Calculated properties

[PBE0-D3(BJ)//ωB97X-D3(BJ)] gas-phase electron-impact dissociative ionization e + ZrCl3(NC4H8) → ZrCl3⁺ + NC4H8 + 2e, ligand: pyrrolidino (remark: not checked against measurements): thermochemical threshold energy at 0 K = 11.54 eV
[RPBE on rescaled rev-vdW-DF2 geometries] inward diffusion of H at the Pd(100) surface, 1.6 H atoms/nm², from its most stable site up to 2.15 Å deep to that 2.15 to 4.3 Å deep: overall barrier (without zero-point energy) = 0.20 eV
[rev-vdW-DF2] Ni/Cl/Si(100)-(2×1) (single Ni adatom, one Cl per dimer atom) (remark: the same calculation in r2SCAN+rVV10 missed its lab check on metal adatoms; it lies within the top layers, so is no ordinary adatom; the program warned about an electronic state): adsorption energy from the free atom (negative if bound) = -4.147 eV
[r2SCAN meta-GGA] amorphous InGaZnO4, Ga atom (bonded to 5 O; to 6 O without the defect; 3.74 Å from the defect) at interstitial H (charge -1; as H on metal; nearest metals Zn at 1.7 Å, Zn at 1.8 Å, In at 2.2 Å, Zn at 2.5 Å and In at 3.2 Å) (remark: such values missed their lab check; a learned potential made the glass; usually not the lowest form at this charge): quadrupole coupling C_Q of ⁷¹Ga = 15.7 MHz, field-gradient asymmetry η = 0.58
[r²SCAN+rVV10//rev-vdW-DF2] reaction Al(CH2CHCH2)(N(CH3)2)2* → Al(N(CH3)2)2* + CH2CHCH2* on Al/Rh-terminated RhAl(110) (remark: this method puts whole depositions too far uphill): reaction energy (each species adsorbed separately) = -0.42 eV
[r²SCAN+rVV10 on rescaled r²SCAN geometries] CuAl2 (copper dialuminide) [I4/mcm], point defect C(i), most stable site, C next to 4 Al, C taken from CH4 with release of H2 (remark: not checked against measurements): solution energy (without zero-point energy) = 2.37 eV, solution energy (with zero-point energy from r2SCAN) = 1.81 eV
[CCSD(T)//ωB97X-D3(BJ)] Ni⁻ + C2H4 channel in DEA to Ni(C2H4) in the gas phase (remark: not checked against measurements; some of this molecule's thresholds have a large triples correction): thermochemical threshold energy at 0 K = 0.45 eV
[harmonic transition-state theory on RPBE//rev-vdW-DF2] Mo(acac)2 + H → Mo(acac) + H(acac) (all species adsorbed on Mo(321)), Hacac: acetylacetone (enol), acac: acetylacetonate (remark: a much lower path may exist; DFT didn't follow the whole path): log10 of the forward rate constant in s⁻¹ (200 °C, per site at unit coverages) = -6.9, log10 of the forward rate constant in s⁻¹ (300 °C, per site at unit coverages) = -3.1, log10 of the forward rate constant in s⁻¹ (400 °C, per site at unit coverages) = -0.4, log10 of the backward rate constant in s⁻¹ (300 °C, per site at unit coverages) = -4.1
[HSE06-D3(BJ)//r²SCAN+rVV10 with a ωB97M-V cluster correction] amorphous SiO2 with a surface OH density of 4.1 nm⁻², reaction O-H* + InMe3 → O-InMe2* + CH4 (first ligand exchange), 1.45 nm² cell (remark: r2SCAN+rVV10 missed its lab check on barriers; one patch of a glass that a learned potential made): activation barrier (from the adsorbed state) = 0.31 eV, transition-state energy (relative to the separated reactants) = -0.52 eV, reverse barrier (from the adsorbed products) = 1.50 eV
[ωB97X-D3(BJ)] the gas-phase oxidative addition Rh(acac)(cod) + SiH2Cl2 → RhH(SiHCl2)(acac)(cod), acac: acetylacetonate, cod: 1,5-cyclooctadiene: reaction entropy at 298 K and 1 bar = -173.6 J/(mol K), zero-point contribution to the reaction enthalpy = 5.9 kJ/mol
[r²SCAN+rVV10] stack of α-In2Se3 (fourfold side up), α-In2Se3 (fourfold side down) and α-In2Se3 (fourfold side down) (bottom to top) in AcBbA BcCaB CaAbC stacking, sites lettered from the bottom, anions in capitals (remark: not checked against measurements; rough, as the gap is nearly or fully closed): share of the conduction band minimum on layer 2 from the bottom = 53 %, share of the conduction band minimum on layer 3 from the bottom = 6 %
[r²SCAN+rVV10] bare β-Si3N4(10-10) slab, etch step SF4(g) → F (on 1 Si) + SF3 (on 2 N), with the surface's N-Si and N-Si parted (SF4 breaking its S-F bond), 1.32 nm² cell (remark: charges from the smooth valence density): total Bader charge of the atoms that came from the gas (with the products adsorbed) = -0.62 e
[optB88-vdW//r²SCAN+rVV10] Ru(0001) (clean surface), reaction Mo(PhEt)2 → C16H19Mo* + H* (by C-H scission; Mo(PhEt)2 = bis(ethylbenzene)molybdenum), 1.01 nm² cell (remark: r2SCAN+rVV10 missed its lab check on barriers; crowded by its periodic images; the adsorbed molecule has a nearly broken bond): activation barrier (from the adsorbed state) = 0.20 eV
[HSE06-D3(BJ)//r²SCAN+rVV10] hydroxylated m-ZrO2(-111) with 4.5 × 10¹⁴ bridging OH/cm², reaction O-H* + RuCpEt(CO)2 → O-Ru(C5H5)(CO)2* + C2H6 (RuCpEt(CO)2 = dicarbonyl(cyclopentadienyl)(ethyl)ruthenium), 1.33 nm² cell (remark: r2SCAN+rVV10 missed its lab check on barriers; the saddle may be that of another motion): activation barrier (from the adsorbed state) = 1.80 eV, transition-state energy (relative to the separated reactants) = 0.75 eV
[r2SCAN meta-GGA] Σ41 (910)[001] symmetric tilt grain boundary in fcc Al: shortest Al-Al distance = 2.61 Å
[HSE06 hybrid DFT] H_i near the m-HfO2(001)/a-SiO2 interface, 1.5 Å into the amorphous SiO2 from interface 1, bonded to 1 O at charge +1, bonded to 1 Hf + 1 Si at charge -1 (remark: one site in one model; shallow levels aren't counted): stable charge with the Fermi level at the VBM of monoclinic HfO2 = 1 e, stable charge with the Fermi level at the CBM of monoclinic HfO2 = -1 e
[DD-PBE0] substitutional nitrogen impurity (N_O) in amorphous In-Ga-Zn-O of composition In:Ga:Zn = 2:1:2, at an O site originally bonded to Ga at 1.82 Å, Ga at 1.85 Å, Zn at 1.98 Å (remark: a learned potential made the glass; not checked against measurements, and a related check on crystals missed; one site in one model): transition level below conduction band (+1/-1) = 1.01 eV, transition level above valence band (+1/-1) = 2.08 eV
[r²SCAN+rVV10//rev-vdW-DF2] the reaction cyclo[CCHCHCHCH]* → cyclo[CCCHCHCH]* + H* on Mo/Si-terminated tetragonal MoSi2(110) (remark: not checked against measurements): reaction energy (each species adsorbed separately) = -0.64 eV
[DD-PBE0] an O vacancy in amorphous In-Ga-Zn oxide (In:Ga:Zn = 1:3:2), 168-atom sample no. 5 (remark: a learned potential made the glass; not checked against measurements): long-range migration barrier from the deepest site (charge +2) = 1.65 eV
[scalar-relativistic r²SCAN] isolated neutral Mg–S atom pair, lowest electronic state found, positive if the S end is positive: dipole moment (0.9 Å apart) = -1.23 D, dipole moment (1 Å apart) = -1.31 D, dipole moment (1.1 Å apart) = -1.68 D, dipole moment (1.2 Å apart) = -2.40 D, dipole moment (1.3 Å apart) = -3.35 D, dipole moment (1.4 Å apart) = -4.34 D
[ωB97M-V/SMD//B3LYP-D4] Si–C bond cleavage in the SiC or SiCO cluster model Si(OH)3-CH2SiH3 by OH⁻ in aqueous solution, 3 further explicit waters, etchant at 1 mol/L, associative path (remark: this method missed its lab check): Gibbs energy of the reactant complex relative to the separated reactants (25 °C) = -6.7 kJ/mol, Gibbs energy of the first transition state relative to the separated reactants (Si-O forms, 25 °C) = 44.8 kJ/mol, Gibbs energy of the intermediate relative to the separated reactants (adduct, 25 °C) = 29.0 kJ/mol, Gibbs energy of the second transition state relative to the separated reactants (Si-C breaks and H transfer, 25 °C) = 89.8 kJ/mol, Gibbs energy of the product complex relative to the separated reactants (25 °C) = -92.7 kJ/mol
[r²SCAN+rVV10//rev-vdW-DF2] RuCl2(CO)3(ad) + Al(N(CH3)2)3(ad) → RuCl(CO)3(ad) + Al(N(CH3)2)3Cl(ad) on RuAl(100) (Al-terminated) (remark: this method puts whole depositions too far uphill): reaction energy (each species adsorbed separately) = -0.93 eV
[LDA on r²SCAN+rVV10 geometries] zero-bias MIM junction of FE Hf0.5Zr0.5O2(001) (Pca2_1) with Mo(110) on both sides, 8 cation planes thick, ordered alloy, bcc Mo strained to fit the film, abrupt single-domain model, polarization counted from cubic fluorite, with 1 O added for each outermost cation at its top interface, polarized away from the top interface (remark: not checked against measurements): shift of the top interface's electron barrier from the stoichiometric interface's = 0.26 eV
[harmonic transition-state theory on RPBE//rev-vdW-DF2] SiH3CH3* → CH3* + SiH3* on Si-terminated C54-TiSi2(111) (remark: the reactant is unbound in this method, so this means little): log10 of the forward rate constant in s⁻¹ (200 °C) = 2.8, log10 of the forward rate constant in s⁻¹ (300 °C) = 4.4, log10 of the forward rate constant in s⁻¹ (400 °C) = 5.4